First-principles data

compound & system & method & remark & result \\
\hline
α-cristobalite SiO$_2$(101) with a single-silanol surface concentration of 4.9 × 10¹⁴ cm⁻² & reaction O-H* + GeCl4 + NMe3 → O-GeCl3* + NMe3·HCl (first ligand exchange), 1.63 nm² surface cell & r2SCAN+rVV10 & this method missed its lab check on barriers & E$_{act}$ (adsorbed reactants → TS) 0.60 eV; ΔE‡ relative to separated reactants -0.82 eV; ΔE‡_rev (from an intermediate) 1.05 eV; overall E$_a$ (max. rise from any state to a later state, incl. desorption) 1.30 eV \\
β-Si$_3$N$_4$(0001) surface with 6.0 NH$_2$/nm² and 6.0 NH/nm² & reaction N-SiHCl2* + NH2 → N-SiCl2* + NH3 (hydrogen abstraction by a radical; following N-H* + SiHCl3 → N-SiHCl2* + HCl; the grafted Si is bonded to one NH of the surface), 1.50 nm² surface cell & r2SCAN+rVV10 & not checked against measurements & E$_{act}$ (adsorbed reactants → TS) 0.08 eV; ΔE‡ relative to separated reactants -0.15 eV; transition-state energy relative to the adsorbed products 0.92 eV; overall E$_a$ (max. rise from any state to a later state, incl. desorption) 0.25 eV \\
otherwise H-saturated Ge(001)(2×1) & reaction P(SiH3)3(g) → P(SiH3)2* + SiH3* (dissociative adsorption) at the two atoms of one dimer (bare Ge and bare Ge), surface cell area 2.56 nm² & HSE06-D3(BJ)//r2SCAN+rVV10 & r2SCAN+rVV10 missed its lab check on barriers & barrier height referenced to the adsorbed state 0.61 eV; apparent activation energy (TS relative to the separated reactants) -1.10 eV; reverse activation energy 1.32 eV \\
unpassivated Si(111)-2×2 with adatoms and rest atoms & etch step SF6(g) → 2 F (each on 1 Si) + SF4 (near the surface, with no covalent bond to it), with the surface's Si-Si parted (SF6 breaking its S-F bond), surface unit cell of 1.54 nm² & rev-vdW-DF2//r2SCAN+rVV10 & not checked against measurements & E(TS) − E(adsorbed state) 0.18 eV; energy of the transition state relative to the isolated reactants -0.06 eV; reverse activation energy 4.41 eV; E$_a$,overall (largest rise from any state to a later one) 0.18 eV \\